Simulation summary

With RPBE//r2SCAN+rVV10, we obtain for the reaction H(surface) + 1/2 F2(g) → F(surface) + 1/2 H2(g) on F-exchanged Ge(100)-(2×1):H (one H per dimer atom) with 4.7 H per nm² converted to F (1.28 nm² cell) (remark: r2SCAN+rVV10 missed its lab check on metals) an integral reaction energy at this coverage, averaged from zero coverage of -2.93 eV. With rev-vdW-DF2//r2SCAN+rVV10, we obtain for the reaction 1/2 Br2(g) → Br(surface) on palladium (111) surface, bare before adsorption, with 15.3 × 10¹⁴ Br atoms/cm² adsorbed (0.79 nm² cell) (remark: r2SCAN+rVV10 missed its lab check; a rebuilt layer, which a real surface needn't reach; its electronic state is in doubt; r2SCAN+rVV10's magnetism here may be an artefact) an integral reaction energy at this coverage, averaged from zero coverage of -0.98 eV and a mean differential reaction energy over the coverage step from 11.5 per nm² to this coverage of -0.47 eV. With RPA@PBEsol//r2SCAN+rVV10, we obtain for the reaction O(surface) + 2 HCl(g) → 2 Cl(surface) + H2O(g) on low-quartz SiO₂(0001), initially bare with surface Si-O-Si linkages, after 2.8 O per square nanometer are each substituted with 2 Cl (1.44 nm² cell) (remark: not checked against measurements; a rebuilt layer, which a real surface needn't reach) an integral reaction energy at this coverage, averaged from zero coverage of -0.20 eV. Calculations on the reaction 1/2 H2(g) → H(surface) on (112̄0) face of 4H-SiC, initially bare, after uptake of 14.9 H per square nanometre (1.07 nm² cell) with RPBE//r2SCAN+rVV10 (remark: r2SCAN+rVV10 missed its lab check on metals) yield an integral reaction energy at this coverage, averaged from zero coverage of -1.11 eV and a mean differential reaction energy over the coverage step from 11.2 per nm² to this coverage of -1.11 eV. With r2SCAN+rVV10, we obtain for the reaction HBr(g) → Br(surface) + 1/2 H2(g) on initially bare Ir(100), after adsorbing 13.6 Br per nm² (1.18 nm² cell) (remark: this method missed its lab check; a rebuilt layer, which a real surface needn't reach) an integral reaction energy at this coverage, averaged from zero coverage of -0.83 eV. With HSE06//r2SCAN+rVV10, we obtain for the reaction 1/2 Cl2(g) → Cl(surface) on initially bare In0.5Ga0.5As(110), after adsorbing 12.3 Cl per nm² (1.46 nm² cell) (remark: r2SCAN+rVV10 missed its lab check on metals; a rebuilt layer, which a real surface needn't reach; the alloy is an ordered stand-in) an integral reaction energy at this coverage, averaged from zero coverage of -1.44 eV and a mean differential reaction energy over the coverage step from 11.0 per nm² to this coverage of -1.20 eV. With RPBE//r2SCAN+rVV10, we obtain for the reaction 1/2 Cl2(g) → Cl(surface) on rhodium (111) surface, bare before adsorption, with 4.0 × 10¹⁴ Cl atoms/cm² adsorbed (0.75 nm² cell) (remark: r2SCAN+rVV10 missed its lab check; r2SCAN+rVV10's magnetism here may be an artefact) an integral reaction energy at this coverage, averaged from zero coverage of -1.62 eV and a mean differential reaction energy over the coverage step from 1.3 per nm² to this coverage of -1.60 eV. Calculations on the reaction O(surface) + Br2(g) → 2 Br(surface) + 1/2 O2(g) on initially bare hexagonal La2O3(0001), after replacing 1.7 O per nm² by 2 Br each (1.20 nm² cell) with RPBE//r2SCAN+rVV10 (remark: not checked against measurements) yield an integral reaction energy at this coverage, averaged from zero coverage of -0.50 eV. Calculations on the reaction 1/2 O2(g) → O(surface) on diamond(100)-(2×1), with one H on each dimer atom, after adsorbing 2.0 O per nm² (1.01 nm² cell) with rev-vdW-DF2//r2SCAN+rVV10 (remark: r2SCAN+rVV10 missed its lab check on metals; a rebuilt layer, which a real surface needn't reach) yield an integral reaction energy at this coverage, averaged from zero coverage of -1.74 eV and a mean differential reaction energy over the coverage step from 1.0 per nm² to this coverage of -1.80 eV. Calculations on the reaction 1/2 Cl2(g) → Cl(surface) on Cl/Si(111), coverage 2.6 Cl nm⁻², adsorbed on the clean 2×2 adatom/rest-atom reconstruction (1.53 nm² cell) with rev-vdW-DF2//r2SCAN+rVV10 (remark: r2SCAN+rVV10 missed its lab check on metals; a rebuilt layer, which a real surface needn't reach) yield an integral reaction energy at this coverage, averaged from zero coverage of -2.64 eV and a mean differential reaction energy over the coverage step from 1.3 per nm² to this coverage of -2.77 eV. Calculations on the reaction 1/2 S2(g) → S(surface) on gold (100) surface, bare before adsorption, with 3.0 × 10¹⁴ S atoms/cm² adsorbed (1.34 nm² cell) with r2SCAN+rVV10 (remark: this method missed its lab check) yield an integral reaction energy at this coverage, averaged from zero coverage of -1.54 eV and a mean differential reaction energy over the coverage step from 0.7 per nm² to this coverage of -1.56 eV. With rev-vdW-DF2//r2SCAN+rVV10, we obtain for the reaction OH(surface) + 1/2 F2(g) → F(surface) + 1/2 O2(g) + 1/2 H2(g) on rearranged form of hydroxylated tetragonal SrTiO3(001), SrO-ended, with OH that bridge two Sr and lattice OH, after replacing 1.7 OH per nm² by F (1.21 nm² cell) (remark: not checked against measurements) an integral reaction energy at this coverage, averaged from zero coverage of -1.04 eV. Calculations on the reaction HCl(g) → HCl(surface, split or whole) on amorphous InGaZnO₄ with 12.0 HCl nm⁻² adsorbed on the clean surface (1.16 nm² cell) with HSE06//r2SCAN+rVV10 (remark: not checked against measurements; a rebuilt layer, which a real surface needn't reach; one patch of a glass that a learned potential made) yield a mean differential reaction energy over the coverage step from 7.7 per nm² to this coverage of -1.14 eV. Calculations on the reaction NH2(surface) + 1/2 Br2(g) → Br(surface) + 1/2 N2(g) + H2(g) on GaN(10-10), with one NH2 on each top Ga and one H on each top N, after replacing 6.1 NH2 per nm² by Br (0.99 nm² cell) with rev-vdW-DF2//r2SCAN+rVV10 (remark: not checked against measurements) yield an integral reaction energy at this coverage, averaged from zero coverage of -0.42 eV. Calculations on the reaction HF(g) → HF(surface, split or whole) on fluorinated anatase TiO2(101), with 5.2 terminal F and 5.2 bridging F per nm², after adsorbing 3.4 HF per nm² (1.16 nm² cell) with rev-vdW-DF2//r2SCAN+rVV10 (remark: not checked against measurements; a rebuilt layer, which a real surface needn't reach) yield an integral reaction energy at this coverage, averaged from zero coverage of -0.70 eV and a mean differential reaction energy over the coverage step from 1.7 per nm² to this coverage of -0.90 eV. With r2SCAN+rVV10, we obtain for the reaction O(surface) + 2 HF(g) → 2 F(surface) + H2O(g) on rearranged form of fluorinated α-Al2O3(1-102), with terminal F and bridging F, after replacing 3.3 O per nm² by 2 F each (1.22 nm² cell) (remark: not checked against measurements; a rebuilt layer, which a real surface needn't reach) an integral reaction energy at this coverage, averaged from zero coverage of -1.79 eV and a mean differential reaction energy over the coverage step from 2.5 per nm² to this coverage of -1.50 eV.